Computed values

[r2SCAN meta-GGA] Na2RbP (Pmmn, no. 59): ΔEf = -0.41 eV/atom